DFT results

Q: What does LDA give for BaSrRh2Co2As4 (C222)?
A: The formation energy is -0.71 eV per atom.

Q: What does HISS+SOC give for LaYInGa (P4mm)?
A: The mean density of states in a window of roughly ±0.2 eV centred on E_F is 0.462 states/eV per atom and the mean carrier speed at the Fermi energy is 5.111 10⁵ m/s.

Q: What does PBEsol give for Sc2Co5NiB4 (Cmmm)?
A: The S-wave velocity of the polycrystalline material is 4.629 km/s and the Debye temperature derived from elastic moduli is 711.1 K.

Task: estimate the r²SCAN result for intermetallic La2CuGa (Pmm2, orthorhombic).
Answer: calculated bandgap energy 0.00 eV

Q: What does r²SCAN give for cesium zinc arsenide (CsZnAs) (C2/m, monoclinic) (at p = 2 GPa)?
A: The V/N is 30.4 Å^3/atom.

Task: estimate the HSE06 result for Zn7Se6Te (R3m, rhombohedral).
Answer: calculated minimum vertical band gap 1.369 eV and directional harmonic mean hole mass ⟨1/m_h*⟩⁻¹ 0.336 mₑ

Task: estimate the PBEsol result for rubidium indium bismuth iodide (Rb2InBiI6) (R-3, rhombohedral).
Answer: V/N 46.4 Å^3/atom

Q: What does BEEF-vdW give for NbReSe2Te2 (P3m1, trigonal)?
A: The formation energy is -0.27 eV per atom.

Task: estimate the SevenNet-l3i5 (machine-learned potential) result for strontium thorium lithium telluride (Sr2ThLi2Te5) (C2/m, monoclinic) (remark: without LO-TO splitting).
Answer: ω_max(Γ) 312 cm-1

Task: estimate the PBEsol result for Hf2ZrC2N (I4mm).
Answer: mean density of states in a window of roughly ±0.2 eV centred on E_F 0.211 states/eV per atom, isotropic shear modulus μ (Hill approximation) 195.9 GPa, Young's modulus E in the Hill approximation 468.6 GPa, C11 507.5 GPa, C12 155.1 GPa and C13 108.1 GPa

Task: estimate the PET-OMat-S (machine-learned potential) result for intermetallic Ca4PtPd (C2/m, monoclinic).
Answer: B_0 19 GPa

Q: What does PET-OMAD-S+D3(BJ) (machine-learned potential) give for LaTeCl (P63mc, hexagonal) (remark: without LO-TO splitting)?
A: The ω_max(Γ) is 183 cm-1.